Calculated properties

r2SCAN run on N2 Na1 V1 (space group R3) finished: shear modulus G = 32 GPa, Young's modulus of elasticity = 79 GPa
r2SCAN+rVV10 run on NaSr2BiTe (space group P4/nmm) finished: bulk modulus K = 31 GPa
HSE06 run on CsNd2CuSe3S (space group Cmcm) (remark: 4f levels left out) finished: calculated bandgap energy = 1.78 eV
r2SCAN run on O9 Ta2 Ti2 (space group C2/c) finished: atomic volume = 11.2 Å³ per atom
r2SCAN run on Ti3NbN4 (space group I4/mmm), interstitial H finished: difference in total cell magnetic moment (with minus without one interstitial H atom) = 0.00 μB
r2SCAN run on B1 Sb6 Ti10 (space group P3̄1m) finished: atomic volume = 17.7 Å³ per atom
r2SCAN+rVV10 run on In2 O1 (space group P6₃mc), non-spin-polarized finished: atomic volume = 19.4 Å³ per atom
r2SCAN+rVV10 run on Ge1 O5 Tl1 V1 (space group P3₁) finished: enthalpy of formation = -1.94 eV/atom
r2SCAN run on As1 Cu1 Sr2 Te1 (space group P6₃/mmc) finished: r2SCAN electronic dielectric constant = 8.88
r2SCAN+rVV10 run on V2WO8 (space group Cmcm) finished: net magnetization = 0.00 Bohr magnetons per atom
r2SCAN run on Ga2 Ni5 Zn3 (space group Cmmm) finished: atomic volume = 11.7 Å³ per atom
r2SCAN run on AuCu3-type ScIn₃ (space group Pm3̄m) finished: bulk modulus K = 65 GPa